Calculated properties

We ran PBEsol on monoclinic ordered Ti5Ta0.5Nb0.5 in C2/m (remark: doubtful: it relaxed to a cell whose proportions differ from the given one's by over 8%) and found that its DOS near EF (about ±0.4 eV) is 1.543 states/eV per atom, its Voigt–Reuss–Hill shear modulus is 22.63 GPa, its E_VRH is 64.11 GPa, its highest Gamma-point phonon wavenumber of the calculated cell is 256.9 cm⁻¹, its ΔE_mix vs. Cmmm Ti5Ta and Cmmm Ti5Nb is 0.246 meV atom⁻¹ and its polycrystalline Poisson's ratio ν (Hill average) is 0.416.
We ran HSE06 on a neutral Mg vacancy in Mg2BiO4 in I41/amd (28-atom cell) (remark: doubtful: the run may have ended in a false, metastable or unconverged electronic or spin state) and found that its DOS near EF (about ±0.4 eV) is 0.131 states/eV per atom.
We ran r²SCAN+SOC on Hf substituting for Zr in rhombohedral ZrPd4Al3 in R-3m (1-in-4 replacement) and found that its DOS near EF (about ±0.4 eV) is 0.476 states/eV per atom.
We ran HSE06 on orthorhombic ordered KNi2Te1.5Se0.5 in Amm2 and found that its DOS near EF (about ±0.4 eV) is 0.343 states/eV per atom.
When Bi substituting for Se (next to 3 In and 1 Mg) in MgMnIn4Se8 in R3m (1 in 16) is calculated with r²SCAN+rVV10 (remark: not the ground state), the DOS near EF (about ±0.4 eV) is 0.175 states/eV per atom, the spin polarisation near the Fermi level is 45.31 %, the M_tot per cell is 9.136 Bohr magnetons and the largest on-site spin moment is 4.523 Bohr magnetons.
We ran r2SCAN on orthorhombic Cu6Zn5Al in Cmmm and found that its DOS near EF (about ±0.4 eV) is 0.222 states/eV per atom.
We ran HSE06 on Hf substituting for Ta in monoclinic Zr3Ta2C5 in C2/m (1-in-6 replacement) and found that its DOS near EF (about ±0.4 eV) is 0.191 states/eV per atom.
We ran r2SCAN on a neutral In vacancy in Ta4InC2As in P-6m2 (32-atom cell) and found that its DOS near EF (about ±0.4 eV) is 0.352 states/eV per atom.
We ran r²SCAN+rVV10 on a neutral Al-on-Ru antisite (8-fold site) in tetragonal Ru4FeAl5 in P4/mmm (40-atom simulation cell) (remark: doubtful) and found that its DOS near EF (about ±0.4 eV) is 0.476 states/eV per atom and its M_tot per cell is 8.848 Bohr magnetons.
When Li substituting for Zn in tetragonal Sr4Zn in I4/mmm (1-in-5 replacement) is calculated with PBEsol, the DOS near EF (about ±0.4 eV) is 1.120 states/eV per atom.
We ran PBEsol on Se substituting for B (9-fold site) in orthorhombic Ta3B4 in Immm (1-in-20 replacement) and found that its DOS near EF (about ±0.4 eV) is 0.311 states/eV per atom.
When TaRhSi in Pnma is calculated with PBEsol, the DOS near EF (about ±0.4 eV) is 0.340 states/eV per atom.